DFT-HSE06 predicts that CsNaTe (space group P-6m2) has an enthalpy of formation of -1.07 eV/atom.
DFT-HSE06 gives the potassium thallium tantalum oxide KTl₂TaO₄ (space group Cm) an enthalpy of formation of -1.87 eV/atom.
SCAN+rVV10 predicts that intermetallic YScCuAg (space group P4mm) (remark: doubtful: it includes the strain energy of another functional's geometry) has an enthalpy of formation of -0.36 eV/atom.
DFT-HSE06 predicts that the molybdenum iron scandium nitride MoFe₂ScN (space group P4/mmm) has an enthalpy of formation of -0.14 eV/atom.
BEEF-vdW predicts that Fe3Sn2Pb (space group P-6m2) has an enthalpy of formation of 0.17 eV/atom.
DFT-PBEsol predicts that intermetallic SrAuAg (space group P6̄m2) has an enthalpy of formation of -0.48 eV/atom.
r2SCAN+rVV10 gives dirubidium manganese tetrachloride (space group I4/mmm) (remark: doubtful: it includes the strain energy of another functional's geometry) an enthalpy of formation of -2.09 eV/atom.
PET-OMAD-S (machine-learned potential) predicts that NaSrSb (space group F-43m) has an enthalpy of formation of -0.78 eV/atom.
DFT-r2SCAN predicts that the vanadium hafnium tungsten carbide VHf₂WC₄ (space group Pmmm) has an enthalpy of formation of -0.58 eV/atom.
rev-vdW-DF2 gives ordered HfZn₀.₅Cd₀.₅ (space group P4/mmm) (remark: doubtful: it includes the strain energy of another functional's geometry) an enthalpy of formation of -0.10 eV/atom.
DFT-HSE06 gives the tantalum niobium nitride TaNbN (space group P4/nmm) (remark: doubtful: it includes the strain energy of another functional's geometry) an enthalpy of formation of -0.81 eV/atom.
PBEsol+D3 gives the strontium tin lead silicide Sr₂SnPbSi (space group Pm) an enthalpy of formation of -0.46 eV/atom.